Calculated properties

[TASK] Ga vacancy near the interface between Al2O3 and As-terminated In0.5Ga0.5As(001), 5.4 Å below the upper Al2O3/As-terminated In0.5Ga0.5As(001) interface (interface 1), in the In0.5Ga0.5As (remark: one site in one model; a metastable level in HSE06; the defect moves or rebonds away from this site; the same calculation in HSE06 missed its lab check): energy of the +1/0 transition level relative to the valence-band edge of In0.5Ga0.5As = 0.80 eV, energy of the 0/-1 transition level relative to the valence-band edge of In0.5Ga0.5As = 0.23 eV